Computed values

- Na2S (Pnma): HSE06 theoretical band-gap energy 3.23 eV
- As2SeS2 (C2): HSE06 theoretical band-gap energy 1.93 eV; vs experiment: As2SeS2 (amorphous): optical gap 1.79 eV (298 K, glass; edge at 15% transmission, 0.178 cm thick (absorption about 8 cm-1), optical transmission)
- Ca2Pd5Zn12 (Cm): r²SCAN theoretical band-gap energy 0.00 eV
- La3Pt3As2P (P-3m1): r²SCAN theoretical band-gap energy 0.00 eV
- Lu3CuSiS7 (P63): r2SCANh theoretical band-gap energy 3.05 eV
- Th4Pa3Rh3 (P63mc): r²SCAN theoretical band-gap energy 0.00 eV
- Nd2LuO4Br (P4/nbm): GGA-PBE (remark: 4f levels left out) theoretical band-gap energy 1.96 eV
- Li2CaGe (Fm-3m): GGA-PBE theoretical band-gap energy 0.00 eV
- fergusonite lutetium tantalate (C2/c): HSE06 theoretical band-gap energy 5.74 eV
- LuBi2Se4Cl (C2/m): HSE06 theoretical band-gap energy 1.95 eV
- U5Ge3Si (P63/mcm): GGA-PBE theoretical band-gap energy 0.00 eV
- NpNi (Fd-3m), treated as non-magnetic: r²SCAN theoretical band-gap energy 0.00 eV
- BaSrTeF2 (P4/nmm): HSE06 theoretical band-gap energy 3.15 eV
- CaNH (Pnma), start: HSE06: GW (G0W0 from HSE06) theoretical band-gap energy 4.60 eV
- orthorhombic calcium ferrate(IV): r2SCAN+U theoretical band-gap energy 0.00 eV
- LiAs4O6Cl (R-3m): r2SCAN+rVV10 theoretical band-gap energy 2.75 eV